First-principles data

At the r²SCAN level, pyroxene CaZnGe2O6 shows a calculated Kane energy of the transition across the least direct gap of 0.00 eV.

At the r²SCAN+rVV10 level, BaHSeI (P6_3mc) shows a lowest optical vibration at Γ of 33 cm⁻¹, a highest vibration at Γ, with the longitudinal shift of 2419 cm⁻¹ and a mean frequency of the polar vibrations of 80 cm⁻¹.

At the r²SCAN level, Sc2OsIn (P4/mmm) shows a magnetic moment of 0.0 μB per atom.

At the PBEsol, at 300 K with vibrations level, Zr4NbZn3 (Im-3m) shows a volume at 300 K with vibrations by PBEsol of 18.47 Å³ per atom.